First-principles data

Q: What does DFT-PBEsol give for cesium hexaiodotellurate (Cs₂TeI₆) in Fm-3m (remark: without LO-TO splitting)?
A: The maximum zone-center phonon frequency (no LO-TO splitting) is 163 cm^-1.

Task: estimate the PBEsol+D3(BJ) result for AuAg₂Sb in P-3m1.
Answer: N(E) within ~0.2 eV of E_F 0.319 states/eV per atom and mean magnitude of the group velocity on the Fermi surface 10.05 10⁵ m/s

Task: estimate the LDA (VWN) result for BaAlGeH in P3m1 (+1% (0001) biaxial strain).
Answer: electron effective mass 0.25 mₑ

Task: estimate the DFT-PBEsol result for TaGeC₂ in R3m.
Answer: V/N 13.1 Å³/atom